First-principles data

Formula & System & Functional & Remark & Result \\
\hline
4H-SiC(000-1), with one H on each top C atom, after adsorbing 2.0 HF per nm² & reaction HF(g) → HF(surface, split or whole), 0.98 nm² cell & (RPA+rSE)@PBEsol//r2SCAN+rVV10 & r2SCAN+rVV10 missed its lab check on metals; a rebuilt layer, which a real surface needn't reach; on the hexagonally stacked one of this polytype's two terraces & mean reaction energy between zero coverage and this coverage -0.90 eV \\
Ge(111) terminated with 1 ML H (one per top Ge atom) and carrying an extra 9.6 H/nm² & reaction 1/2 H2(g) → H(surface), in-plane supercell area: 1.25 nm2 & HSE06//r2SCAN+rVV10 & r2SCAN+rVV10 missed its lab check on metals; a rebuilt layer, which a real surface needn't reach & mean reaction energy between zero coverage and this coverage 0.19 eV; mean reaction energy between 6.4 nm⁻² and this coverage 0.17 eV \\